DFT results

- CoSbO2(PO4) (I41/amd): r2SCAN+U+rVV10 site magnetic moment (max.) 2.55 μB, magnetic polarization J 0.00 T, energy advantage of parallel spin alignment over the best alternative arrangement -5 meV per magnetic atom
- GeV2S7 (P1): r2SCAN+rVV10 (remark: the magnetic order is undecided) site magnetic moment (max.) 0.91 μB, magnetic polarization J 0.11 T, energy advantage of parallel spin alignment over the best alternative arrangement 0.0 meV per magnetic atom
- Cr5HfNb6Se18 (P-31m): r2SCAN meta-GGA site magnetic moment (max.) 3.36 μB, magnetic polarization J 0.31 T, Fermi-level spin polarization magnitude 76 %, energy advantage of parallel spin alignment over the best alternative arrangement 12 meV per magnetic atom
- CuGaF6 (Fm-3m): r2SCAN meta-GGA site magnetic moment (max.) 1.26 μB, magnetic polarization J 0.00 T, energy advantage of parallel spin alignment over the best alternative arrangement -47.3 meV per magnetic atom
- La2CuSiN4 (P2_1/m): r2SCAN meta-GGA site magnetic moment (max.) 0.30 μB, magnetic polarization J 0.09 T, Fermi-level spin polarization magnitude 99 %, energy advantage of parallel spin alignment over the best alternative arrangement 13 meV per magnetic atom
- Ca2YP (Pmmn): r2SCAN meta-GGA (remark: the magnetic order is undecided) site magnetic moment (max.) 0.05 μB, magnetic polarization J 0.03 T, Fermi-level spin polarization magnitude 19 %
- ZrTiGe2N5 (P-6m2): r2SCAN meta-GGA (remark: the magnetic order is undecided) site magnetic moment (max.) 0.21 μB, magnetic polarization J 0.00 T, Fermi-level spin polarization magnitude 0.00 %
- MnTiTe2 (P-3m1): r2SCAN+rVV10 site magnetic moment (max.) 4.28 μB, magnetic polarization J 0.00 T, Fermi-level spin polarization magnitude 0.00 %, energy advantage of parallel spin alignment over the best alternative arrangement -122 meV per magnetic atom
- BeMnAl2O6 (Pna2_1): HSE06 hybrid DFT site magnetic moment (max.) 2.53 μB, magnetic polarization J 0.00 T, energy advantage of parallel spin alignment over the best alternative arrangement -1 meV per magnetic atom
- SrGdMnRhO6 (P2_1): r2SCAN+U (remark: the magnetic order is undecided) site magnetic moment (max.) 6.87 μB, magnetic polarization J 1.01 T, energy advantage of parallel spin alignment over the best alternative arrangement 1 meV per magnetic atom
- Mn4SiO10 (P42/m): r2SCAN+U site magnetic moment (max.) 2.50 μB, magnetic polarization J 0.00 T, energy advantage of parallel spin alignment over the best alternative arrangement -23 meV per magnetic atom
- BaYFe4Si4 (P4/mmm): r2SCAN meta-GGA site magnetic moment (max.) 2.04 μB, magnetic polarization J 0.00 T, Fermi-level spin polarization magnitude 0.00 %, energy advantage of parallel spin alignment over the best alternative arrangement -26.6 meV per magnetic atom
- Ni7B (Cmcm): r2SCAN meta-GGA site magnetic moment (max.) 0.71 μB, magnetic polarization J 0.51 T, Fermi-level spin polarization magnitude 64 %, energy advantage of parallel spin alignment over the best alternative arrangement 25 meV per magnetic atom
- Ba5Nb5O14 (P2/m): r2SCAN meta-GGA (remark: the magnetic order is undecided) site magnetic moment (max.) 0.07 μB, magnetic polarization J 0.01 T, Fermi-level spin polarization magnitude 2 %, energy advantage of parallel spin alignment over the best alternative arrangement 1 meV per magnetic atom
- MnRh3Sb4 (Aem2): r2SCAN+rVV10 site magnetic moment (max.) 3.51 μB, magnetic polarization J 0.00 T, Fermi-level spin polarization magnitude 0.00 %, energy advantage of parallel spin alignment over the best alternative arrangement -39.9 meV per magnetic atom
- CuFeNbO6 (P-1): r2SCAN+U site magnetic moment (max.) 3.93 μB, magnetic polarization J 0.00 T, energy advantage of parallel spin alignment over the best alternative arrangement -104 meV per magnetic atom